DFT results

1. slab model of the orthorhombic Pca21 ZrO2 (111) surface (free-standing, 10 cation layers), c-axis polarization, per 46 Å² cell: 1 extra OH⁻ on the positive side, 1 extra H⁺ on the negative side: r²SCAN+rVV10 (remark: not checked against measurements; sensitive to the arrangement of H; the k-mesh can miss a band edge) ionisation energy (polarization's positive face) 6.52 eV, ionisation energy (polarization's negative face) 5.90 eV, electron affinity (polarization's positive face) 2.64 eV, electron affinity (polarization's negative face) 2.02 eV, calculated band gap (counting any surface states) 3.88 eV
2. H2O2 on unpassivated, bare Rh(111), undissociated, 1.01 molecules/nm²: r²SCAN+rVV10 (remark: at best metastable, as a reacted form is lower in r2SCAN+rVV10) shortest bond from adsorbate O to surface Rh 2.19 Å, largest change in O-H bond length on adsorption 0.022 Å, largest change in O-O bond length on adsorption 0.014 Å